First-principles data

non-crystalline InGaZnO4 carrying 6.9 OH per nm² of surface, surface Ga atom (bonded to 3 O, and to O of the adsorbate; 1.5 Å below the adsorbate-free surface's top heavy atom) beside the adsorbed product of the step O-SnBr3* + H2O → O-SnBr2(OH)* + HBr (earlier: SnBr4 binds at O-H and loses Br as HBr), adsorption density 0.86 nm⁻² by PBEsol ΔSCF on r2SCAN+rVV10 geometries (remark: its lab check passed, but had no case like this; one small patch, and a learned potential made the glass; the surface is metastable, as it has a lower form; the product may have lower forms) => gallium 2p3/2 core-electron binding energy shift (ΔCEBE) from the same level in the substrate 0.76 eV
bare β-Ga2O3(010), surface Ga atom (bonded to 3 O, and to O of the adsorbate; 0.1 Å below the adsorbate-free surface's top heavy atom) beside intact adsorbed acetylacetone (enol), coverage 0.73 per nm² by r2SCAN ΔSCF on r2SCAN+rVV10 geometries (remark: its lab check passed, but had no case like this; the surface is metastable, as it has a lower form; at best metastable, as a reacted form is lower; a bond of the surface opens) => gallium 2p3/2 core-electron binding energy shift (ΔCEBE) from the same level in the substrate -0.25 eV, Ga 2p3/2 core-level shift excluding final-state screening, relative to the same line of the substrate -0.28 eV, Ga 2p3/2 final-state shift vs. the substrate line 0.03 eV
(10-10) surface of GaN with one NH2 group bound to each outermost gallium atom and one hydrogen atom to each outermost nitrogen atom, Ga atom (in CH5GaN; bonded to N and C, and to 2 N of the surface) of the adsorbed product of the step N-GaMe2* + NH3 → N-GaMe(NH2)* + CH4 (earlier: GaMe3 binds at N-H and loses Me as CH4), adsorption density 1.01 nm⁻² by PBEsol ΔSCF on r2SCAN+rVV10 geometries (remark: its lab check passed, but had no case like this; the product may have lower forms) => gallium 2p3/2 core-electron binding energy shift (ΔCEBE) from the same level in the substrate 0.11 eV